First-principles data

1. excess hydrogen atom in a-Ru72B28, ZPE-uncorrected, 1.67, 1.69 and 1.75 Å from nearby ruthenium atoms, at the highest TS of one cell's lowest-barrier percolating path: PBEsol on rescaled r2SCAN geometries (remark: the same calculation in r2SCAN missed its lab check on diffusion barriers; for H in metallic glasses such barriers are mostly above the measured ones; a learned potential made the glass) activation energy of permeability (per atom, from H2 gas) 0.59 eV, activation energy of the diffusion coefficient 0.65 eV